{"compound": "bare Cu(100) surface", "system": "ordered monolayer of the thiol C6H6S (R-SH → RS* + ½ H2, R = phenyl), packing density 5.26 molecules/nm², 2 per supercell", "method": "r2SCAN+rVV10 on rev-vdW-DF2 geometries", "remark": "not checked against measurements", "Φ_bare [eV]": 4.66}
{"compound": "bare Mo(110) surface", "system": "ordered monolayer of the carboxylic acid C12H24O3 (R-COOH → RCOO* + ½ H2, R = 11-hydroxyundecyl), packing density 3.58 molecules/nm², 1 per supercell", "method": "r2SCAN+rVV10 on rev-vdW-DF2 geometries", "remark": "not checked against measurements", "Φ_bare [eV]": 4.76}
{"compound": "bare Ru(0001) surface", "system": "ordered monolayer of the thiol C12H26S (R-SH → RS* + ½ H2, R = dodecyl), packing density 4.54 molecules/nm², 2 per supercell", "method": "optB88-vdW on rev-vdW-DF2 geometries", "remark": "not checked against measurements; noisy by about 0.05 eV", "Φ_bare [eV]": 5.32}
{"compound": "bare Ag(111) surface", "system": "ordered monolayer of the thiol C12H26S (R-SH → RS* + ½ H2, R = dodecyl), packing density 5.56 molecules/nm², 2 per supercell", "method": "BEEF-vdW on rev-vdW-DF2 geometries", "remark": "not checked against measurements", "Φ_bare [eV]": 4.65}